Simulation summary

formula & system & theory & remark & result \\
\hline
amorphous InGaZnO4 generated with a cooling rate of 3 K/ps & In atom (neighbours O at 2.11, 2.16, 2.17 and 2.25 Å; nearest metal Zn at 2.90 Å; 4.98 Å from the defect) with the most spin in its sphere at an O vacancy holding one H (charge 0; as H on metal; the missing O was bonded to 1 In, 1 Ga and 1 Zn; nearest metals Zn at 1.7 Å, In at 2.0 Å, Ga at 2.4 Å, Ga at 3.4 Å and Ga at 3.6 Å) & LAK on r2SCAN geometries & a learned potential made the glass; this form is never the stable one in HSE06 & s-channel spin population in the atom's projector augmented-wave sphere 0.079 electrons; on-site p spin magnetisation within the PAW radius 0.060 electrons; d-orbital spin population in the atom's PAW sphere 0.012 electrons \\
amorphous ternary oxide containing indium and gallium in a mole ratio of 1 to 2 & In atom (neighbours O at 2.06, 2.10, 2.14, 2.15 and 2.16 Å; nearest metal Ga at 3.13 Å; 3.86 Å from the defect) at an O vacancy (charge +1; the missing O was bonded to 1 In and 2 Ga; nearest metals In at 2.1 Å, Ga at 2.3 Å, Ga at 2.4 Å, In at 3.1 Å and Ga at 3.5 Å) & LAK on r2SCAN geometries & a learned potential made the glass; this form is never the stable one in HSE06 & s-channel spin population in the atom's projector augmented-wave sphere 0.002 electrons; on-site p spin magnetisation within the PAW radius 0.000 electrons; d-orbital spin population in the atom's PAW sphere 0.000 electrons \\
a-Ga2O3 & Ga atom (neighbours O at 1.86, 1.89, 1.89, 1.94 and 2.03 Å; nearest metal Ga at 2.66 Å; 3.52 Å from the defect) at an O vacancy (charge +1; the missing O was bonded to 2 Ga; nearest metals Ga at 1.7 Å, Ga at 1.9 Å, Ga at 3.0 Å, Ga at 3.5 Å and Ga at 3.6 Å) & HSE06 on r2SCAN geometries & a learned potential made the glass; this form is never the stable one in HSE06 & s-channel spin population in the atom's projector augmented-wave sphere -0.001 electrons; on-site p spin magnetisation within the PAW radius -0.001 electrons; d-orbital spin population in the atom's PAW sphere 0.000 electrons \\
amorphous indium gallium zinc oxide with an atomic ratio of In:Ga:Zn = 3:1:2 & O atom (neighbours Zn at 2.06 Å (which has 4 O), In at 2.09 Å (6 O), In at 2.12 Å (5 O); 2.38 Å from the defect) at interstitial H (charge 0; as H on metal; nearest metals Zn at 1.7 Å, Zn at 1.9 Å, Zn at 2.7 Å, In at 3.0 Å and Zn at 3.1 Å) & LAK on r2SCAN geometries & a learned potential made the glass; the structure isn't a minimum in HSE06; this form is never the stable one in HSE06 & s-channel spin population in the atom's projector augmented-wave sphere 0.007 electrons; on-site p spin magnetisation within the PAW radius 0.118 electrons \\
amorphous In-Zn oxide (In:Zn = 1:2) & Zn atom (neighbours O at 1.95, 1.99 and 2.00 Å; H at 1.64 and 1.85 Å; nearest metal Zn at 2.80 Å; 1.64 Å from the defect) at an O vacancy holding two H (charge +1; as two H on metals; the missing O was bonded to 1 In and 3 Zn; nearest metals Zn at 1.7 Å, In at 1.9 Å, Zn at 2.2 Å, Zn at 2.7 Å and In at 3.2 Å) & r2SCAN & a learned potential made the glass; this form is never the stable one in HSE06 & s-channel spin population in the atom's projector augmented-wave sphere -0.011 electrons; on-site p spin magnetisation within the PAW radius -0.003 electrons; d-orbital spin population in the atom's PAW sphere 0.089 electrons \\
amorphous indium gallium zinc oxide with an atomic ratio of In:Ga:Zn = 1:3:2 & In atom (neighbours O at 2.05, 2.11, 2.13 and 2.29 Å; nearest metal Ga at 2.90 Å; 4.99 Å from the defect) with the most spin in its sphere at an O vacancy (charge +1; the missing O was bonded to 2 Ga and 1 Zn; nearest metals Zn at 2.0 Å, Ga at 2.3 Å, Ga at 2.4 Å, Ga at 3.0 Å and In at 3.4 Å) & LAK on r2SCAN geometries & a learned potential made the glass; this form is never the stable one in HSE06 & s-channel spin population in the atom's projector augmented-wave sphere 0.081 electrons; on-site p spin magnetisation within the PAW radius 0.049 electrons; d-orbital spin population in the atom's PAW sphere 0.013 electrons \\
amorphous indium gallium zinc oxide with an atomic ratio of In:Ga:Zn = 1:1:4 & O atom (neighbours Ga at 1.85 Å (which has 3 O), Ga at 1.86 Å (4 O), Zn at 2.01 Å (4 O); 3.22 Å from the defect) at an O vacancy holding one H (charge 0; as H on metal; the missing O was bonded to 1 Ga and 2 Zn; nearest metals Ga at 1.8 Å, Zn at 1.9 Å, Zn at 2.1 Å, Zn at 3.2 Å and Zn at 3.2 Å) & r2SCAN & a learned potential made the glass; this form is never the stable one in HSE06 & s-channel spin population in the atom's projector augmented-wave sphere 0.005 electrons; on-site p spin magnetisation within the PAW radius 0.072 electrons \\
amorphous ternary oxide containing indium and zinc in a mole ratio of 1 to 3 & O atom (neighbours Zn at 1.94 Å (which has 3 O), Zn at 2.06 Å (4 O), In at 2.11 Å (5 O), In at 2.22 Å (5 O); 2.9 Å from the defect) at an O vacancy (charge +1; the missing O was bonded to 1 In and 3 Zn; nearest metals Zn at 1.9 Å, Zn at 2.0 Å, Zn at 2.4 Å, In at 2.6 Å and Zn at 3.1 Å) & LAK on r2SCAN geometries & a learned potential made the glass; it may ionize in a larger cell; this form is never the stable one in HSE06 & s-channel spin population in the atom's projector augmented-wave sphere 0.005 electrons; on-site p spin magnetisation within the PAW radius 0.034 electrons \\
amorphous indium gallium zinc oxide with an atomic ratio of In:Ga:Zn = 1:3:6 & O atom (neighbours Ga at 1.88 Å (which has 3 O), Zn at 2.04 Å (4 O), Zn at 2.10 Å (4 O), Zn at 2.16 Å (5 O); 3.1 Å from the defect) at an O vacancy (charge +1; the missing O was bonded to 1 Ga and 2 Zn; nearest metals Zn at 1.7 Å, Ga at 1.7 Å, Zn at 2.3 Å, Zn at 2.6 Å and Ga at 3.3 Å) & LAK on r2SCAN geometries & a learned potential made the glass; this form is never the stable one in HSE06 & s-channel spin population in the atom's projector augmented-wave sphere 0.004 electrons; on-site p spin magnetisation within the PAW radius 0.068 electrons \\
amorphous ternary oxide containing indium and zinc in a mole ratio of 5 to 1 & In atom (neighbours O at 2.05, 2.21, 2.23, 2.23, 2.33 and 2.52 Å; nearest metal In at 3.11 Å; 6.82 Å from the defect) at an O vacancy holding one H (charge 0; as H on metal; the missing O was bonded to 3 In and 1 Zn; nearest metals Zn at 2.1 Å, In at 2.1 Å, In at 2.2 Å, In at 2.4 Å and In at 3.4 Å) & LAK on r2SCAN geometries & a learned potential made the glass; it may ionize in a larger cell; this form is never the stable one in HSE06 & s-channel spin population in the atom's projector augmented-wave sphere 0.002 electrons; on-site p spin magnetisation within the PAW radius 0.001 electrons; d-orbital spin population in the atom's PAW sphere 0.001 electrons \\
amorphous ternary oxide containing gallium and zinc in a mole ratio of 1 to 2 & H atom (neighbours Zn at 1.72 Å (which has 5 O), Ga at 1.95 Å (4 O); nearest O at 2.28 and 2.29 Å) with the most spin in its sphere at interstitial H (charge 0; as H on metal; nearest metals Zn at 1.7 Å, Ga at 1.9 Å, Ga at 2.7 Å, Zn at 2.9 Å and Ga at 2.9 Å) & r2SCAN & a learned potential made the glass; the structure isn't a minimum in HSE06; this form is never the stable one in HSE06 & s-channel spin population in the atom's projector augmented-wave sphere 0.224 electrons \\
amorphous ternary oxide containing indium and gallium in a mole ratio of 1 to 1 & In atom (neighbours O at 2.05, 2.09, 2.12 and 2.17 Å; nearest metal Ga at 3.00 Å; 2.14 Å from the defect) with the most spin in its sphere at an O vacancy (charge +1; the missing O was bonded to 3 In and 1 Ga; nearest metals Ga at 2.1 Å, In at 2.1 Å, In at 2.3 Å, In at 2.5 Å and Ga at 3.3 Å) & LAK on r2SCAN geometries & a learned potential made the glass; this form is never the stable one in HSE06 & s-channel spin population in the atom's projector augmented-wave sphere 0.077 electrons; on-site p spin magnetisation within the PAW radius 0.077 electrons; d-orbital spin population in the atom's PAW sphere 0.006 electrons \\
amorphous indium gallium zinc oxide with an atomic ratio of In:Ga:Zn = 1:1:2 & Zn atom (neighbours O at 1.87, 1.91 and 1.97 Å; nearest metal Ga at 3.05 Å; 2.57 Å from the defect) at an O vacancy (charge +1; the missing O was bonded to 2 Ga and 1 Zn; nearest metals Ga at 1.9 Å, Zn at 2.6 Å, Ga at 2.9 Å, Zn at 3.1 Å and Zn at 3.2 Å) & LAK on r2SCAN geometries & a learned potential made the glass; this form is never the stable one in HSE06 & s-channel spin population in the atom's projector augmented-wave sphere 0.002 electrons; on-site p spin magnetisation within the PAW radius 0.007 electrons; d-orbital spin population in the atom's PAW sphere 0.010 electrons \\
amorphous indium gallium zinc oxide with an atomic ratio of In:Ga:Zn = 5:1:3 & In atom (neighbours O at 2.08, 2.09, 2.11, 2.22 and 2.34 Å; nearest metal Ga at 3.13 Å; 2.48 Å from the defect) at an O vacancy (charge +1; the missing O was bonded to 3 In and 1 Zn; nearest metals Zn at 1.8 Å, In at 2.2 Å, In at 2.3 Å, In at 2.5 Å and In at 3.6 Å) & LAK on r2SCAN geometries & a learned potential made the glass; it may ionize in a larger cell; this form is never the stable one in HSE06 & s-channel spin population in the atom's projector augmented-wave sphere 0.003 electrons; on-site p spin magnetisation within the PAW radius 0.000 electrons; d-orbital spin population in the atom's PAW sphere 0.001 electrons \\
amorphous indium gallium zinc oxide with an atomic ratio of In:Ga:Zn = 1:4:1 & O atom (neighbours Ga at 1.87 Å (which has 4 O), Ga at 1.89 Å (3 O), Ga at 2.00 Å (4 O); 2.84 Å from the defect) at an O vacancy (charge +1; the missing O was bonded to 3 Ga; nearest metals Ga at 1.7 Å, Ga at 1.9 Å, Ga at 2.6 Å, Zn at 3.4 Å and Ga at 3.4 Å) & r2SCAN & a learned potential made the glass; this form is never the stable one in HSE06 & s-channel spin population in the atom's projector augmented-wave sphere 0.007 electrons; on-site p spin magnetisation within the PAW radius 0.089 electrons \\
amorphous ternary oxide containing gallium and zinc in a mole ratio of 1 to 5 & Zn atom (neighbours O at 1.94, 1.94 and 1.96 Å; nearest metal Zn at 2.94 Å; 2.03 Å from the defect) at an O vacancy (charge +1; the missing O was bonded to 4 Zn; nearest metals Zn at 1.5 Å, Zn at 2.0 Å, Zn at 2.0 Å, Zn at 2.9 Å and Zn at 3.5 Å) & LAK on r2SCAN geometries & a learned potential made the glass; this form is never the stable one in HSE06 & s-channel spin population in the atom's projector augmented-wave sphere 0.019 electrons; on-site p spin magnetisation within the PAW radius 0.028 electrons; d-orbital spin population in the atom's PAW sphere 0.010 electrons \\
amorphous indium gallium zinc oxide with an atomic ratio of In:Ga:Zn = 2:1:1 & Zn atom (neighbours O at 1.89, 1.93, 2.03, 2.13 and 2.34 Å; nearest metal Ga at 2.86 Å; 4.34 Å from the defect) at interstitial H (charge 0; as H on metal; nearest metals Ga at 1.9 Å, Zn at 2.6 Å, Ga at 2.7 Å, Ga at 2.8 Å and In at 2.9 Å) & r2SCAN & a learned potential made the glass; this form is never the stable one in HSE06 & s-channel spin population in the atom's projector augmented-wave sphere -0.001 electrons; on-site p spin magnetisation within the PAW radius 0.000 electrons; d-orbital spin population in the atom's PAW sphere 0.006 electrons \\
amorphous ternary oxide containing gallium and zinc in a mole ratio of 5 to 1 & Ga atom (neighbours O at 1.79, 1.82, 1.89 and 1.90 Å; nearest metal Ga at 2.89 Å; 4.61 Å from the defect) at an O vacancy holding two H (charge +1; as H2; the missing O was bonded to 3 Ga; nearest metals Ga at 1.7 Å, Ga at 2.6 Å, Ga at 2.8 Å, Ga at 2.9 Å and Ga at 3.4 Å) & LAK on r2SCAN geometries & a learned potential made the glass; this form is never the stable one in HSE06 & s-channel spin population in the atom's projector augmented-wave sphere 0.001 electrons; on-site p spin magnetisation within the PAW radius 0.001 electrons; d-orbital spin population in the atom's PAW sphere 0.000 electrons \\
amorphous ternary oxide containing gallium and zinc in a mole ratio of 2 to 1 & O atom (neighbours Ga at 1.88 Å (which has 4 O), Ga at 1.91 Å (4 O), Ga at 1.93 Å (3 O); 2.57 Å from the defect) at an O vacancy (charge +1; the missing O was bonded to 2 Ga and 1 Zn; nearest metals Zn at 1.9 Å, Ga at 1.9 Å, Ga at 2.5 Å, Ga at 3.1 Å and Ga at 3.2 Å) & HSE06 on r2SCAN geometries & a learned potential made the glass; this form is never the stable one in HSE06 & s-channel spin population in the atom's projector augmented-wave sphere 0.013 electrons; on-site p spin magnetisation within the PAW radius 0.062 electrons \\
amorphous indium gallium zinc oxide with an atomic ratio of In:Ga:Zn = 3:1:1 & In atom (neighbours O at 1.97, 2.04, 2.09 and 2.10 Å; nearest metal In at 3.06 Å; 2.56 Å from the defect) at an O vacancy (charge +1; the missing O was bonded to 4 In; nearest metals In at 2.1 Å, In at 2.2 Å, In at 2.6 Å, In at 2.6 Å and In at 3.7 Å) & HSE06 on r2SCAN geometries & a learned potential made the glass; it may ionize in a larger cell; this form is never the stable one in HSE06 & s-channel spin population in the atom's projector augmented-wave sphere 0.004 electrons; on-site p spin magnetisation within the PAW radius 0.000 electrons; d-orbital spin population in the atom's PAW sphere 0.000 electrons \\
amorphous indium gallium zinc oxide with an atomic ratio of In:Ga:Zn = 2:3:1 & Ga atom (neighbours O at 1.87, 1.89 and 1.91 Å; nearest metal Ga at 3.12 Å; 1.83 Å from the defect) with the most spin in its sphere at an O vacancy (charge +1; the missing O was bonded to 2 In and 2 Ga; nearest metals Ga at 1.8 Å, Ga at 2.1 Å, In at 2.2 Å, In at 2.5 Å and Zn at 3.3 Å) & LAK on r2SCAN geometries & a learned potential made the glass; this form is never the stable one in HSE06 & s-channel spin population in the atom's projector augmented-wave sphere 0.120 electrons; on-site p spin magnetisation within the PAW radius 0.088 electrons; d-orbital spin population in the atom's PAW sphere 0.002 electrons \\
amorphous indium gallium zinc oxide with an atomic ratio of In:Ga:Zn = 2:1:2 & O atom (neighbours Ga at 1.96 Å (which has 5 O), Zn at 2.10 Å (5 O), In at 2.13 Å (5 O), Ga at 2.20 Å (4 O); 1.94 Å from the defect) at an O vacancy (charge +1; the missing O was bonded to 1 In and 2 Ga; nearest metals Ga at 1.7 Å, Ga at 1.9 Å, In at 2.6 Å, Ga at 3.1 Å and Zn at 3.4 Å) & r2SCAN & a learned potential made the glass; this form is never the stable one in HSE06 & s-channel spin population in the atom's projector augmented-wave sphere 0.004 electrons; on-site p spin magnetisation within the PAW radius 0.051 electrons \\
amorphous indium gallium zinc oxide with an atomic ratio of In:Ga:Zn = 5:1:6 & Zn atom (neighbours O at 1.88, 1.93 and 1.95 Å; nearest metal In at 2.73 Å; 1.98 Å from the defect) at an O vacancy (charge +1; the missing O was bonded to 1 In and 3 Zn; nearest metals In at 1.6 Å, Zn at 2.0 Å, Zn at 2.2 Å, Zn at 2.6 Å and Zn at 3.0 Å) & HSE06 on r2SCAN geometries & a learned potential made the glass; this form is never the stable one in HSE06 & s-channel spin population in the atom's projector augmented-wave sphere 0.014 electrons; on-site p spin magnetisation within the PAW radius 0.030 electrons; d-orbital spin population in the atom's PAW sphere 0.019 electrons \\
amorphous indium gallium zinc oxide with an atomic ratio of In:Ga:Zn = 1:2:1 & Ga atom (neighbours O at 1.88, 1.91 and 1.96 Å; nearest metal Zn at 2.94 Å; 1.93 Å from the defect) with the most spin in its sphere at an O vacancy (charge +1; the missing O was bonded to 1 In, 1 Ga and 1 Zn; nearest metals Ga at 1.9 Å, Zn at 2.0 Å, In at 2.9 Å, Ga at 3.1 Å and Ga at 3.2 Å) & LAK on r2SCAN geometries & a learned potential made the glass; this form is never the stable one in HSE06 & s-channel spin population in the atom's projector augmented-wave sphere 0.120 electrons; on-site p spin magnetisation within the PAW radius 0.101 electrons; d-orbital spin population in the atom's PAW sphere 0.006 electrons \\
amorphous ternary oxide containing indium and gallium in a mole ratio of 1 to 5 & Ga atom (neighbours O at 1.88, 1.90 and 1.92 Å; nearest metal Ga at 3.08 Å; 1.9 Å from the defect) with the most spin in its sphere at an O vacancy holding one H (charge 0; as H on metal; the missing O was bonded to 1 In and 3 Ga; nearest metals Ga at 1.9 Å, Ga at 2.1 Å, In at 2.3 Å, Ga at 2.3 Å and In at 3.5 Å) & LAK on r2SCAN geometries & a learned potential made the glass; it may ionize in a larger cell; this form is never the stable one in HSE06 & s-channel spin population in the atom's projector augmented-wave sphere 0.168 electrons; on-site p spin magnetisation within the PAW radius 0.098 electrons; d-orbital spin population in the atom's PAW sphere 0.007 electrons \\
amorphous indium gallium zinc oxide with an atomic ratio of In:Ga:Zn = 3:2:1 & H atom (no metal; nearest O at 2.77 and 2.83 Å; H at 0.766 Å) at an O vacancy holding two H (charge +1; as H2; the missing O was bonded to 2 In, 1 Ga and 1 Zn; nearest metals Ga at 2.0 Å, Zn at 2.6 Å, In at 2.8 Å, In at 3.1 Å and In at 3.6 Å) & HSE06 on r2SCAN geometries & a learned potential made the glass; it may ionize in a larger cell; this form is never the stable one in HSE06 & s-channel spin population in the atom's projector augmented-wave sphere -0.007 electrons \\
amorphous In-Zn oxide (In:Zn = 1:1) & Zn atom (neighbours O at 1.97, 1.97, 2.03 and 2.09 Å; H at 1.82 Å; nearest metal In at 2.90 Å; 1.82 Å from the defect) at interstitial H (charge 0; as H on metal; nearest metals Zn at 1.8 Å, Zn at 1.8 Å, Zn at 2.9 Å, Zn at 3.1 Å and In at 3.6 Å) & LAK on r2SCAN geometries & a learned potential made the glass; this form is never the stable one in HSE06 & s-channel spin population in the atom's projector augmented-wave sphere -0.011 electrons; on-site p spin magnetisation within the PAW radius -0.006 electrons; d-orbital spin population in the atom's PAW sphere 0.064 electrons \\
amorphous indium gallium zinc oxide with an atomic ratio of In:Ga:Zn = 4:2:3 & In atom (neighbours O at 2.09, 2.12, 2.14, 2.21 and 2.42 Å; nearest metal In at 3.07 Å; 4.55 Å from the defect) at an O vacancy (charge +1; the missing O was bonded to 4 In; nearest metals In at 2.2 Å, In at 2.3 Å, In at 2.4 Å, In at 2.5 Å and In at 3.2 Å) & r2SCAN & a learned potential made the glass; it may ionize in a larger cell; this form is never the stable one in HSE06 & s-channel spin population in the atom's projector augmented-wave sphere 0.012 electrons; on-site p spin magnetisation within the PAW radius 0.002 electrons; d-orbital spin population in the atom's PAW sphere 0.000 electrons \\